First-principles data

HSE06 gives Te in place of Si at the interface of TiSi(010) on Si(110) (1.59×10¹⁴ per cm²) (remark: the contact is strongly strained; an idealized interface; the same calculation in r2SCAN failed its lab check) an energy relative to the main interface site (in place of Si, in the interior of Si) of 2.83 eV, an energy relative to the main interface site (in place of Si, in the third atomic layer of Si) of 1.89 eV, an energy relative to the main interface site (in place of Si, in the first atomic layer of Si) of 0.00 eV and an energy relative to the main interface site (in place of Si, in the interior of TiSi) of 3.06 eV.
HSE06 predicts that substitutional As on the N site at the AlN/GaN(0001) interface (areal density 2.85 × 10¹⁴ cm⁻²) has an energy relative to the main interface site (in place of N, in the interior of GaN) of 0.00 eV, an energy relative to the main interface site (in place of N, in the fourth atomic layer of GaN) of 0.00 eV, an energy relative to the main interface site (in place of N, in the second atomic layer of GaN) of 0.00 eV and an energy relative to the main interface site (in place of N, in the interior of AlN) of 1.44 eV.